Mg3ZrSe4 (space group R-3m) / r2SCAN+rVV10 / ρ: 4.95 g/cm^3 / formation energy with respect to competing phases: 124 meV/atom / cohesive energy: 4.16 eV/atom / density of states at the Fermi level: 0.15 per eV per atom
BeCr2TiO6 (space group R3, #146) / r2SCAN+U / formation energy per atom: -2.70 eV/atom
K2HfS3 (space group Pnma, #62) / r²SCAN / ρ: 3.42 g/cm^3 / cohesive energy: 4.55 eV/atom
γ-MnO2 (space group C2/m, #12), double counting: following, kelvin: 600 / PBEsol+DMFT at 600 K / relative DMFT spectral weight of the magnetic ions at the poorer gap edge (taken as 0 for no gap or a gap set by a wide band): 54 %